{"formula": "rock-salt ScN", "sg": "Fm-3m", "measured": "formation enthalpy -1.63 eV/atom (298 K)", "xc": "DFT-PBEsol", "ΔEf [eV per atom]": -2.1}